gamma-nickel by r²SCAN -> bulk modulus 220 GPa [observed: bulk modulus = 183 GPa (polycrystal, 293 K)]
Sr6CdZr(BO3)6 [R-3] by r²SCAN -> bulk modulus 77 GPa
trigonal Cu4Ir8Te15 [P3m1] by r2SCAN+rVV10 -> bulk modulus 62 GPa
rhombohedral barium hexafluorogermanate (BaGeF6) [R-3m] by r2SCAN+rVV10 -> bulk modulus 66 GPa